{"formula": "ZrSn2S5Se", "sg": "Cm", "case": "2D sheet, 1 layer", "xc": "HSE06+D3", "calculated bandgap [eV]": 1.42}
{"formula": "Ti4AuIn3", "sg": "P4/mmm", "xc": "LDA", "remark": "doubtful: it includes the strain energy of another functional's geometry", "heat of formation [eV atom⁻¹]": -0.28}